Computed values

Within MACE-MPA-0 (machine-learned potential), TaTiN2 (Pmm2) is found to have an E − E(Imm2 order, 62% unlike pairs) of 11.54 meV/atom.